Simulation summary

When LiInGe2O6 (R3) is calculated with DFT-PBEsol, the elastic constant C13 is 93.17 GPa, the elastic constant C33 is 271.4 GPa, the elastic constant C44 is 89.55 GPa, the Poisson's ratio (Hill average) is 0.265, the longitudinal speed of sound in a polycrystal is 6.980 km/s and the transverse speed of sound in a polycrystal is 3.946 km/s.